Simulation summary

Compound & Symmetry & System & Method & Result \\
\hline
(001) Pt2Mo-type Ni$_2$V surface & #71 & 15.0 Å thin film & PBEsol & mean nearest-neighbour (NN) spacing 2.478 Å; separation of the film's two opposite outermost atomic planes 13.68 Å; shortest interatomic distance 2.473 Å \\
AlGa$_2$InP$_4$ & #115 & point defect Al$_{\mathrm{In}}^{×}$, relative to the pure elements, supercell of 32 atoms & MACE-MPA-0 (machine-learned potential) & formation energy -0.79 eV \\